formula  space group  theory  average distance from the Te site to its 6 nearest neighbors [Å]
Na2BiInTe4  P2/m  DFT-r2SCAN  3.171